First-principles data

Crystal; Symmetry; Case; Theory; Remark; Result
Fe7Co5Pd2; P4/mmm, No. 123; -; LDA; -; "electronic density of states near the Fermi level (within about 0.4 eV) 1.006 states/eV per atom; electron spin polarization in an energy window around EF -56.32 %; largest single-site spin moment (m_max) 2.709 μ_B"
LaPt4Ag; F-43m, No. 216; Au incorporated on the Ag sublattice, 1 in 4; r2SCAN-L; -; electronic density of states near the Fermi level (within about 0.4 eV) 0.579 states/eV per atom
HfTa3C2; P63/mmc; neutral Ta vacancy (6-fold site), 48-atom cell; HSE; -; electronic density of states near the Fermi level (within about 0.4 eV) 0.479 states/eV per atom
FeIr3Rh12; P4/mmm, No. 123; -; PBEsol+SOC; -; "electronic density of states near the Fermi level (within about 0.4 eV) 1.248 states/eV per atom; largest single-site spin moment (m_max) 2.903 μ_B; maximum on-site orbital magnetic moment (absolute value) 0.046 μ_B"
Ir8ZnSn15; F-43m, No. 216; -; GGA-PBEsol; -; electronic density of states near the Fermi level (within about 0.4 eV) 0.462 states/eV per atom
Hf2TaAu; P4/mmm, No. 123; -; GGA-PBEsol; -; electronic density of states near the Fermi level (within about 0.4 eV) 0.947 states/eV per atom
D03 Fe3Ga; Fm-3m, No. 225; Si incorporated on the Fe sublattice (next to 8 Fe), 4.17% Si; r²SCAN; -; "electronic density of states near the Fermi level (within about 0.4 eV) 0.735 states/eV per atom; electron spin polarization in an energy window around EF -50.16 %; total magnetization of the cell 53.8 μ_B; largest single-site spin moment (m_max) 2.594 μ_B"
ScCoCuSn; F-43m, No. 216; Fe incorporated on the Cu sublattice, 1 in 8; vdW-DF2; -; electronic density of states near the Fermi level (within about 0.4 eV) 0.807 states/eV per atom
Sr5Cu3; Fmmm; Mn substituting for Cu (8-fold site), 1 in 12; WC; -; "electronic density of states near the Fermi level (within about 0.4 eV) 0.740 states/eV per atom; electron spin polarization in an energy window around EF -9.54 %; total magnetization of the cell 4.094 μ_B; largest single-site spin moment (m_max) 4.567 μ_B"
YPt6Ga; P4/mmm; Zn substituting for Ga, 1 in 4; r²SCAN; -; electronic density of states near the Fermi level (within about 0.4 eV) 0.598 states/eV per atom
Pd3NiSe4; P42/m, No. 84; neutral Ni self-interstitial, 32-atom cell; HSE; doubtful: the average over energy may be far from the value at the Fermi level itself, and can even change the other way; electronic density of states near the Fermi level (within about 0.4 eV) 0.104 states/eV per atom
Ni3Au4; I4/mmm, No. 139; neutral antisite Ni on the Au sublattice (12-fold site), 35-atom cell; GGA-PBEsol; -; "electronic density of states near the Fermi level (within about 0.4 eV) 1.208 states/eV per atom; electron spin polarization in an energy window around EF -36.15 %; total magnetization of the cell 6.113 μ_B; largest single-site spin moment (m_max) 0.540 μ_B"
Nb3WAl2C2; P3m1, No. 156; -; rev-vdW-DF2; -; electronic density of states near the Fermi level (within about 0.4 eV) 0.382 states/eV per atom
BaSr2Cu3As3; R32, No. 155; -; MS2; -; electronic density of states near the Fermi level (within about 0.4 eV) 0.235 states/eV per atom
ZrTiPd14; P4/mmm, No. 123; neutral antisite Ti on the Pd sublattice (site 3 of 5), 32-atom cell; r2SCAN+SOC; -; electronic density of states near the Fermi level (within about 0.4 eV) 0.751 states/eV per atom
Rh2NiAl; Fm-3m, No. 225; -; r²SCAN; -; "electronic density of states near the Fermi level (within about 0.4 eV) 0.703 states/eV per atom; electron spin polarization in an energy window around EF -70.10 %; largest single-site spin moment (m_max) 1.099 μ_B"
MgAuIn; F-43m; Cd substituting for In, 1 in 16; GGA-PBEsol; doubtful; electronic density of states near the Fermi level (within about 0.4 eV) 0.427 states/eV per atom
W2MoAl; P42/mmc, No. 131; Zn incorporated on the Al sublattice, 1 in 8; HSE; -; electronic density of states near the Fermi level (within about 0.4 eV) 0.312 states/eV per atom
orthorhombic LaTiO3; Pnma, No. 62; -; HSE; -; electronic density of states near the Fermi level (within about 0.4 eV) 0.325 states/eV per atom
Rh3S8; R-3, No. 148; -; r²SCAN; -; electronic density of states near the Fermi level (within about 0.4 eV) 0.342 states/eV per atom
NiSi; Pmmn; Mn substituting for Si, 1 in 16; HSE; doubtful: it relaxed to a cell whose proportions differ from the given one's by over 8%; "electronic density of states near the Fermi level (within about 0.4 eV) 0.170 states/eV per atom; electron spin polarization in an energy window around EF -2.10 %; total magnetization of the cell 4.801 μ_B; largest single-site spin moment (m_max) 4.134 μ_B"
NbAu2; P6/mmm, No. 191; Bi incorporated on the Nb sublattice, 1 in 9; r²SCAN; -; electronic density of states near the Fermi level (within about 0.4 eV) 0.460 states/eV per atom
TaWMoP3; P-6m2; Ag substituting for Mo, 1 in 6; r²SCAN; -; electronic density of states near the Fermi level (within about 0.4 eV) 0.392 states/eV per atom
FeMn2S4; Cm, No. 8; -; r²SCAN; -; "electronic density of states near the Fermi level (within about 0.4 eV) 0.308 states/eV per atom; electron spin polarization in an energy window around EF -2.78 %; largest single-site spin moment (m_max) 4.155 μ_B"
CoAuAgSn2; P3m1, No. 156; neutral Co vacancy defect, 30-atom cell; GGA-PBEsol; -; "electronic density of states near the Fermi level (within about 0.4 eV) 0.498 states/eV per atom; largest single-site spin moment (m_max) 0.000 μ_B"
Mg3TiCoRh3; I212121, No. 24; -; MVS; -; electronic density of states near the Fermi level (within about 0.4 eV) 0.608 states/eV per atom
AuCu2SiS4; I-42m, No. 121; neutral antisite Si on the S sublattice, 32-atom cell; HSE; -; electronic density of states near the Fermi level (within about 0.4 eV) 0.289 states/eV per atom
Ca3Ag2Al9; C2/m; neutral N interstitial, 28-atom cell; rSCAN; -; electronic density of states near the Fermi level (within about 0.4 eV) 0.246 states/eV per atom
Ag8Sn3; C2/m, No. 12; -; TASK; -; electronic density of states near the Fermi level (within about 0.4 eV) 0.275 states/eV per atom
Hf5TaC4N2; P-3m1, No. 164; neutral N vacancy defect, 36-atom cell; r2SCAN-L; -; electronic density of states near the Fermi level (within about 0.4 eV) 0.187 states/eV per atom
Al5Ga3P4As4; P1; -; HISS+SOC; -; electronic density of states near the Fermi level (within about 0.4 eV) 0.207 states/eV per atom
ZrNi2Si2; I4/mmm, No. 139; Li incorporated on the Si sublattice, 1 in 10; r²SCAN; -; electronic density of states near the Fermi level (within about 0.4 eV) 0.616 states/eV per atom